DFT results

r²SCAN predicts that CuO₁₄S₂Tb₂Te₂ in P1̄, triclinic has a one-dimensional r.m.s. amplitude of vibration of terbium atoms at 298 K of 0.078 Å, a one-dimensional r.m.s. amplitude of vibration of copper atoms at 298 K of 0.085 Å, a one-dimensional r.m.s. amplitude of vibration of tellurium atoms at 298 K of 0.080 Å, a one-dimensional r.m.s. amplitude of vibration of sulfur atoms at 298 K of 0.081 Å and a one-dimensional r.m.s. amplitude of vibration of oxygen atoms at 298 K of 0.105 Å.

HSE06 + spin-orbit coupling predicts that holes in Ba₅Hf₄S₁₃ in I4/mmm, tetragonal has a thermoelectric power (TEP) at 600 K with doping of 1e+18 per cubic centimetre of 719 uV/K, a thermoelectric power (TEP) at 600 K with doping of 1e+19 per cubic centimetre of 521 uV/K, a thermoelectric power (TEP) at 600 K with doping of 1e+20 per cubic centimetre of 323 uV/K and a thermoelectric power (TEP) at 600 K with doping of 1e+21 per cubic centimetre of 123 uV/K.